DFT results

reaction CH4* → CH3* + H* on Si-terminated PtSi(011) (axes b < a < c) precovered with 3.8 CH3 per nm², cell cross-section 1.58 nm^2
functional: rev-vdW-DF2
C-H separation at the saddle point for the dissociating bond: 1.39 Å
ν‡ (magnitude of the imaginary frequency, fixed slab): 1186 cm-1
Q_ads^TS (Bader, net): -0.22 e
change in forward activation energy on including zero-point energy: -0.12 eV

monoclinic hafnia, S_O–W_Hf complex, ground-state structure at each charge state q
functional: r2SCAN meta-GGA
remark: its two charges lie on unlike sites or axes; not checked against measurements
E(2+/+) - E_VBM: 2.19 eV
pressure coefficient of the (+2/+1) transition level relative to the valence band maximum: 72 meV/GPa
pressure coefficient of the depth of the (+2/+1) charge transition level below the conduction band edge: -67 meV/GPa

bare α-Al2O3(1-102), ordered monolayer of the phosphonic acid C12H27O3P (R-PO(OH)2 → RPO3H* + H*, R = dodecyl, H* on a surface anion), 2.74 molecules per nm², 2 per cell
functional: rev-vdW-DF2
remark: this kind of calculation missed its lab check; such changes were mostly too negative; protons moved, so the layer isn't quite the equation's product
coating-induced vacuum level shift without band bending: -0.23 eV

extra fluorine atom in an interstitial position near the (001) Si/SiO2 boundary (atomistic model 2), 1.3 Å on the Si side of interface 1, coordinated by 2 Si at charge +1 and by 1 Si at charge -1
functional: HSE06 hybrid DFT
remark: one site in one model; the defect moves or rebonds away from this site
total spin moment in charge state 0: 1 μ_B
length of the shortest bond formed by the F atom, with Si, charge state 0: 1.605 Å
intrinsic atomic orbital charge, F atom, q = 0: -0.54 e
Hirshfeld spin on the main spin-bearing atom, Si, q = 0: 0.54 μ_B

reaction MoCp(CO)2(NO)* + O* → Mo(cyclo[CCHCHCHCH])(CO)2(NO)* + OH* on Mo(321) precovered with 10.8 O per nm², cell cross-section 1.67 nm^2
functional: harmonic transition-state theory on optB88-vdW//rev-vdW-DF2
remark: the same calculation in rev-vdW-DF2 missed its lab check on clean surfaces' barriers; may be too fast, as any rise to the separated fragments isn't counted
log₁₀(k_1/s⁻¹), forward step, per site with θ = 1 for each adsorbed reactant, T = 200 °C: -15.7
log₁₀(k_1/s⁻¹), forward step, per site with θ = 1 for each adsorbed reactant, T = 300 °C: -10.7
log₁₀(k_1/s⁻¹), forward step, per site with θ = 1 for each adsorbed reactant, T = 400 °C: -7.2

gas-phase abstraction Rh(EtCp)(chd) + CH3 → Rh(cyclo[C(CH2CH2)CHCHCHCH])(chd) + CH4, chd: 1,3-cyclohexadiene
functional: ωB97X-D3(BJ)
C–H bond distance (reacting bond, first reactant): 1.10 Å
Mayer bond order (MBO) of the reactive C–H bond in the first reactant: 0.97
Hirshfeld stockholder charge of the first reactant's rhodium atom: 0.33 e
q_Hirshfeld(C) at the reaction site in the first reactant: -0.12 e

Si3H8(ads) → SiH3SiH2SiH2(ads) + H(ads) on Ni-terminated δ-Ni2Si(100) (axes b < a < c), Cl-precovered at 5.7 nm⁻², cell cross-section 1.05 nm^2
functional: harmonic transition-state theory on rev-vdW-DF2
remark: this method missed its lab check on clean surfaces' barriers; an adsorbate has partly split
log10 of the reverse reaction rate per site in s⁻¹ at unit coverages and 300 °C: 6.3

rhodium silicide (RhSi) (space group Pnma), interstitial Zn diffusion, short axis b, intermediate axis a, long axis c
functional: PBEsol on r2SCAN geometries
remark: not checked against measurements
migration energy along [010]: 0.31 eV
migration barrier within the (100) plane: 0.68 eV
3D migration barrier: 1.55 eV
highest saddle-point energy along the Zn diffusion path relative to bulk Zn: 2.94 eV